Simulation summary

hexagonal VSi2
functional: r2SCAN meta-GGA
formation energy: -0.47 eV per atom
lab value: formation enthalpy -0.434 eV/atom (298 K)

FeYS2 (space group I4122)
functional: r2SCAN meta-GGA
formation energy: -1.46 eV per atom

VLi2IO7 (space group P1)
functional: r²SCAN+U
formation energy: -1.54 eV per atom

YCrO3 (space group Pnma)
functional: DFT (PBE)
formation energy: -2.80 eV per atom

BaSiB2O6 (space group R-3c)
functional: r2SCAN meta-GGA
formation energy: -2.88 eV per atom

NiMn2Si6 (space group Pmmm)
functional: r2SCAN meta-GGA
formation energy: -0.22 eV per atom

K2FeO5P (space group P21)
functional: r²SCAN+U
formation energy: -2.28 eV per atom

P3N5 (space group Pbam)
functional: r2SCAN meta-GGA
formation energy: -0.29 eV per atom
lab value: P3N5 (phase not stated): formation enthalpy -298 kJ/mol